[r2SCAN] Ir7MoN16 (P1): formation energy = 0.3 eV/atom
[r²SCAN+rVV10] AgSbTe (C2/m, no. 12), (20-1) face (remark: perhaps lowered by a distortion): surface energy = 0.3 J/m2